Calculations on a sheet of Sn2GeS2Se4 [Cm] (1 layer) with HSE06@PBE yield a calculated minimum direct band gap of 0.988 eV.
Calculations on a (010)-oriented surface of Sr2PbO4-type Cd$_2$O$_4$Sn (d$_{slab}$ = 10.0 Å) with PBEsol yield a calculated minimum direct band gap of 0.705 eV.
Calculations on a (100) film of GeTe (about 12 Å thick, with Pb for the outermost Ge) with HSE03 yield a calculated minimum direct band gap of 0.721 eV.
With HSE06@PBE, we obtain for AlGaN$_2$ [#156] a calculated minimum direct band gap of 4.219 eV.